DFT results

Within rev-vdW-DF2//r2SCAN+rVV10, the reaction N-SiH2I* + NH3 → N-SiH2(NH2)* + HI (co-reactant's ligand exchange; following N-H* + SiH2I2 → N-SiH2I* + HI; the grafted Si is bonded to one NH of the surface) on β-Si$_{3}$N$_{4}$(0001) with 6.0 surface NH$_{2}$ and 6.0 surface NH species per square nanometre (1.50 nm² cell) (remark: not checked against measurements) is found to have a pre-reaction adsorption energy, negative when bound of -0.30 eV, a ΔE$_{rxn}$ from the separated reactants to the separated products of 0.47 eV, an energy of reaction from isolated reactants to adsorbed products, before any product desorbs of -0.44 eV and an energy cost of desorbing the gaseous product from the surface of 0.91 eV.

Be on Ga's site next to interstitial H in beta-Ga2O3 [C2/m] (charge +1, at a 4-fold site of Ga, C1 symmetry, atom: the defect's H, with 1 O as neighbours) was studied in r²SCAN, where its H···A distance (A = nearest acceptor faced by O–H, here O) equals 2.18 angstrom, its oxygen–oxygen distance from the donor to the closest acceptor that its O–H bond points towards equals 2.99 angstrom and its ∠O–H···O (nearest acceptor faced by O–H) equals 140 °.

P incorporated on the In sublattice (P$_{\mathrm{In}}$) in ordered In$_{0.75}$Al$_{0.25}$As [P$\bar{4}$3m] (an ordered alloy) was studied in r2SCAN+rVV10, where its shortest P–As separation, defect charge +1 equals 2.44 angstrom, its displacement of P from the lattice site in charge state +1 equals 0.01 angstrom, its shortest P–As separation, defect charge 0 equals 2.53 angstrom and its displacement of P from the lattice site in charge state 0 equals 0.01 angstrom.

Within r2SCAN+rVV10, the reaction O-H* + MoO2Cl2 → O-MoO2Cl* + HCl at a full inhibitor layer of aniline (bound by aniline + OH* → C6H6N* + H2O; 3.4 per nm²), less one molecule per cell, on amorphous SiO$_{2}$ surface with an OH density of 4.1 nm⁻² (1.45 nm² cell) (remark: one patch of a glass that a learned potential made; the slab has a lower form) is found to have a Bader charge on the reacting Mo atom in the transition state of 2.56 e and a Bader charge on the reacting Cl atom in the transition state of -0.60 e.

Within ωB97M-V//r2SCAN+rVV10, PCl$_{3}$ on bare TiO$_{2}$ anatase (101) (coverage 0.86 per nm², reacted: split into PCl2 (on O and Ti) and Cl (on Ti), 1 P-Cl bond opened) (remark: not checked against measurements; other products may be lower) is found to have a reactive adsorption energy relative to the gas-phase molecule (negative = exothermic) of -1.91 eV.

Within GGA-PBEsol, LiPtGa$_{2}$ [Fm$\bar{3}$m] (remark: not checked against measurements) is found to have a Drude plasma frequency squared, (ħω_p,D)² of 51.2 eV².

the gas-phase reaction AsEt2 → AsEt + Et was studied in a collision-limit estimate on PBE0-D3(BJ) (remark: not checked against measurements), where its log10 of an upper bound on the high-pressure rate constant in s⁻¹ at 200 °C equals -6.2, its log10 of an upper bound on the high-pressure rate constant in s⁻¹ at 300 °C equals -1.6 and its log10 of an upper bound on the high-pressure rate constant in s⁻¹ at 400 °C equals 1.6.

a two-atom system of uncharged Mg and Sr in free space (lowest electronic state found, relative to the separate atoms) was studied in scalar-relativistic MP2 (remark: not checked against measurements; less sure, as one determinant describes the pair poorly), where its pair potential V(r) at r = 2 Å equals 6.134 eV.

a two-atom system of uncharged Na and Si in free space (lowest electronic state found, head-on collision, by centre-of-mass energy) was studied in scalar-relativistic ωB97M-V (remark: not checked against measurements), where its r$_{min}$(E = 1000 eV) equals 0.3535 angstrom and its r$_{min}$(E = 3000 eV) equals 0.2173 angstrom.

gaseous CoOF2 (name: difluorooxocobalt) was studied in B2GP-PLYP-D3(BJ)//ωB97X-D3(BJ) (remark: the doublet is spin-contaminated, so the true gap may differ much), where its doublet-state electronic energy with respect to the quartet state equals 1.88 eV.

*CH$_{2}$CCHCCH → *CH$_{2}$CCHCC + *H on the Al/Ni-terminated NiAl(110) facet was studied in harmonic transition-state theory on optB88-vdW//rev-vdW-DF2 (remark: the same calculation in rev-vdW-DF2 missed its lab check on barriers), where its decadic logarithm of the forward rate coefficient in s⁻¹ at 200 °C equals 4.3, its decadic logarithm of the forward rate coefficient in s⁻¹ at 300 °C equals 5.9, its decadic logarithm of the forward rate coefficient in s⁻¹ at 400 °C equals 7.0, its log10 of the site-normalized backward rate constant in s⁻¹ at unit coverages, 300 °C equals 6.6 and its base-10 logarithm of the reactive sticking coefficient at 300 °C equals 0.0.

Within ωB97M-V/SMD//B3LYP-D4, the first transition state in the aqueous oxidation of the Si-H bond of SiH2(GeH3)-H (a cluster model of SiGe) by peracetic acid (3 further explicit waters, etchant at 1 mol/L, multistep oxidation; at this point: Si-O forms and 2 H transfers) is found to have a WBI(Si–H_leaving) of 0.89, an intrinsic atomic orbital (IAO) charge on the Si center of 0.63 e, an IAO partial charge of the leaving hydrogen atom of -0.18 e and a bond order (Wiberg) of the nascent Si–O bond of 0.29.

the gas-phase reaction RuO3 → RuO2 + O was studied in PBE0-D3(BJ) (remark: not checked against measurements), where its reaction enthalpy at 298 K equals 404.9 kJ mol⁻¹ and its entropy of reaction at 298 K and 1 bar equals 140 J/(mol K).

vacancy-compensated Nd-doped Pca2₁ HfO$_{2}$, Nd on 18.8% of cation sites and vacancies on 4.69% of O sites (stress-free, one quasi-random Hf26Nd6O61 cell) was studied in HSE (remark: not checked against measurements; the polar phase is strongly distorted), where its lattice parameter a equals 5.283 angstrom, its lattice parameter b equals 5.133 angstrom and its lattice parameter c equals 5.179 angstrom.

Within HSE06 on r2SCAN+rVV10 geometries, wurtzite GaN doped with 16.7% Gd on the cation sites ((0001) film at 0% biaxial strain, one quasi-random Ga40Gd8N48 cell, uniform polarization reversal through the layered hexagonal structure) (remark: 4f levels left out) is found to have a calculated band-gap energy (at the transition state) of 2.81 eV.

Within ωB97M-V//ωB97X-D3(BJ), gaseous ScI2(OH) (name: hydroxodiiodoscandium) is found to have an energy of the optimised, rearranged cation relative to the vertically ionised molecule of -0.69 eV and an energy of the optimised anion relative to the vertically formed anion of -0.29 eV.